Simulation summary

Nb5W3 in P4/mmm, #123 by r2SCAN -> unit-cell edge length a 3.239 Å, c-axis length 13.04 Å, density 12.33 g/cm3, ⟨dNN⟩ 2.786 Å, separation of the closest pair of atoms 2.777 Å
FeSO4(100) in Pmn2_1, #31, 11.9 Å film by PBEsol+DMFT (remark: not the ground state) -> long-time d-shell moment in the paramagnet (maximum over sites) 3.886 Bohr magnetons, largest instantaneous d-shell moment m_inst 3.901 Bohr magnetons
BaSrZnAl in R3m by HSE06 -> density of states N(E) averaged over approximately EF ± 0.4 eV 0.793 states/eV per atom
Hf2FeIr in P4/mmm, Cr substituting for Fe, 1 in 8 by r2SCAN -> density of states N(E) averaged over approximately EF ± 0.4 eV 0.616 states/eV per atom, spin polarisation near the Fermi level 2.99 %, total magnetic moment per cell 8.968 Bohr magnetons, largest single-site spin moment (m_max) 2.050 Bohr magnetons
Sc2Mo2BC2 in P1, #1 by PET-OMAD-S (machine-learned potential) -> bulk modulus 149 GPa
Cd8SeS3Te4 in Pm, #6 by MACE-MPA-0 (machine-learned potential) -> mean atomic volume 31.9 Å^3/atom
InGa4NAs4 in R3m, #160, Cd_Ga defect (site 1 of 4), 1 in 16 by r2SCAN+D3(BJ)-ATM (remark: doubtful) -> total magnetic moment per cell 0.419 Bohr magnetons, largest single-site spin moment (m_max) 0.043 Bohr magnetons
Sc2NbZn(110) in P4/mmm, #123, 8.7 Å film by HSE03 -> density of states N(E) averaged over approximately EF ± 0.2 eV 0.844 states/eV per atom
CoTeI in Pmmn, #59, 2D form, 2 layers by LDA -> calculated band gap 0.00 eV
Pd16AgAu in C2/m, #12 by r2SCAN -> density of states N(E) averaged over approximately EF ± 0.4 eV 1.608 states/eV per atom, alloy formation enthalpy from the I4/mmm parent compounds Pd8Au and Pd8Ag -0.234 meV per atom
MgHfZrZn(110) in P4mm, #99, 10.9 Å film by PBEsol -> WF 3.84 eV
CoGe2 in C2/m, #12 by r2SCAN+rVV10 -> density of states N(E) averaged over approximately EF ± 0.2 eV 0.451 states/eV per atom